First-principles data

## CdPTe3 [R-3], strained +5.4% in shear between [1-100] and [11-20]
rev-vdW-DF2 results
energy relative to the unstrained cell: 5.394 meV/atom
shear stress: 1.058 GPa

## beta-quartz silicon dioxide, -1% biaxial strain parallel to (0001)
DFT (PBEsol) results
remark: doubtful
hole mass (harmonic mean over directions): 2.357 m_e